Computed values

HSE06, of the electrons alone, at long wavelengths predicts that pyrochlore La<sub>2</sub>Ti<sub>2</sub>O<sub>7</sub> has a birefringence of 0.000 and a refractive index of 2.244.